compound, space group, case, functional, remark, result, experimental value
Sr2Mg2BiSb, "P4/nmm, no. 129", "superlattice, 2/2 stacking", GGA-PBEsol, -, volume 30 Å3/atom, -
Pd2AgHg, "P4/mmm, no. 123", -, GGA-PBEsol, -, heat of formation -0.2 eV per atom, -
Nb2CrRh, "P4/mmm, no. 123", -, r²SCAN, -, electronic density of states near the Fermi level (within about 0.4 eV) 0.749 states/eV per atom, -
Al2SbAs, "P-6m2, no. 187", "superlattice, 1/1 stacking", GGA-PBEsol, -, volume 21 Å3/atom, -
HfTiZnN, "P2/c, no. 13", "superlattice, 2/2 stacking", MS0, doubtful: it includes the strain energy of another functional's geometry, heat of formation -1.0 eV per atom, -
Ti2AgAu, "P2/m, no. 10", "superlattice, 4/4 stacking", DFT-LDA, -, electronic density of states near the Fermi level (within about 0.4 eV) 1.260 states/eV per atom; spin polarisation of the electronic states near the Fermi level 3.07 %, -
HfSc2Au, "P4/mmm, no. 123", -, HSE, -, theoretical band gap 0.0 eV, -
TiMoS2Te2, P3m1, -, PBEsol+DMFT, -, largest lasting magnetic moment of any d shell in the paramagnetic regime 0.174 Bohr magnetons; max. d-shell μ_inst 1.779 Bohr magnetons; ratio of the quasiparticle effective mass to the band mass 1.151, -
Ti2W4MnCo, "P21/m, no. 11", "superlattice, 2/2 stacking", PBEsol+DMFT, -, largest lasting magnetic moment of any d shell in the paramagnetic regime 0.541 Bohr magnetons; max. d-shell μ_inst 1.908 Bohr magnetons; ratio of the quasiparticle effective mass to the band mass 1.404, -
NaCl-type CdTe, -, -, r²SCAN, -, theoretical band gap 0.0 eV, "CdTe (zinc blende, F-43m): band gap 1.5 eV"
Ni3GaTe2, -, "sheet, 180°-twisted bilayer, Te-on-Te stacking", HSE06+D3(BJ), -, work function φ 4.5 eV, -
In2SeS, "P4/mmm, no. 123", "superlattice, 1/1 stacking", MACE-MPA-0 (machine-learned potential), -, volume 25 Å3/atom, -
wurtzite MgS, -, -, r²SCAN, -, average electron effective mass 0.28 m0, -
antifluorite Mg2C, -, -, r²SCAN, -, energy at which optical absorption first reaches 10 per micrometre 2.731 eV; R(589 nm) 27.49 %; RI at 589 nm 3.200; absorption index k at 589 nm 0.108; RI at 193 nm 2.397; absorption index k at 193 nm 1.653, -
Mo4AlRuN2, "P-6m2, no. 187", "superlattice, 1/1 stacking", AM05, -, theoretical band gap 0.0 eV, -
LaYOs4, "Pmma, no. 51", "superlattice, 2/2 stacking", GGA-PBEsol, -, K0 208 GPa, -
LaAgIn3, "I4mm, no. 107", -, GGA-PBEsol, -, elastic stiffness constant C33 105.2 GPa; elastic stiffness constant C44 33.65 GPa; frequency of the highest optical mode at Γ in the computed cell 199.4 1/cm; isotropic Poisson ratio (VRH) 0.323; longitudinal sound speed in the polycrystalline material 3.631 km s⁻¹; vt (polycrystal) 1.855 km s⁻¹, -
SnGeO4, I-4m2, 1 + 1 superlattice, GLLB-SC, -, theoretical band gap 3.3 eV, -
Sc2Se3, -, "sheet, bilayer, parallel stacking, Se over Se", rev-vdW-DF2, -, theoretical band gap 1.3 eV, -
La2AgPb, "Fm-3m, no. 225", -, HSE, "doubtful: the average over energy may be far from the value at the Fermi level itself, and can even change the other way", electronic density of states near the Fermi level (within about 0.4 eV) 0.676 states/eV per atom, -
TiNbCoNiCu2, "P-3m1, no. 164", "superlattice, 2/2 stacking", r²SCAN, -, density 8.330 g/cc; average distance from each atom to its closest neighbor 2.500 Å; lattice parameter a 4.156 Å; length of lattice vector c 10.28 Å; average distance from Ni to its 11 nearest neighbors 2.621 Å; average distance from Co to its 11 nearest neighbors 2.654 Å, -
Ta3Ni2, "I4/mmm, no. 139", -, r²SCAN, -, electronic density of states near the Fermi level (within about 0.4 eV) 0.734 states/eV per atom, -
Ag5Pd5Sn2, Pmmm, 1 + 1 superlattice, SevenNet-l3i5 (machine-learned potential), -, K0 114 GPa, -
Ca2Ir3Pb, R-3m, -, MACE-MPA-0 (machine-learned potential), -, volume 20 Å3/atom, -
YOs2, "Fd-3m, no. 227", -, HSE, -, electronic density of states near the Fermi level (within about 0.4 eV) 0.724 states/eV per atom, -
Pd2NiPtSi2, "P21/m, no. 11", "superlattice, 4/4 stacking", N12, -, heat of formation -0.8 eV per atom, -
U2AsPS2, "P4/nmm, no. 129", "superlattice, 1/1 stacking", DFT-LDA, -, theoretical band gap 0.0 eV, -
Fe2CuCo2NiCdGa, "Pmm2, no. 25", "superlattice, 1/1 stacking", rev-vdW-DF2, doubtful: it includes the strain energy of another functional's geometry, heat of formation 0.0 eV per atom, -
BiTaO4, "P2/c, no. 13", -, DFT-LDA, -, theoretical band gap 2.7 eV, BiTaO4 (phase not stated): band gap 2.7 eV
VCo2Si3, "R3m, no. 160", -, mBEEF, doubtful: it includes the strain energy of another functional's geometry, heat of formation -0.4 eV per atom, -
CsGdSeS, "P2/c, no. 13", "superlattice, 2/2 stacking", GGA-PBEsol, -, vt (polycrystal) 2.068 km s⁻¹; Debye temperature ΘD from the average sound velocity 219.5 K, -
CrFeCoRu, I-4m2, 1 + 1 superlattice, MACE-MPA-0 (machine-learned potential), -, heat of formation 0.1 eV per atom, -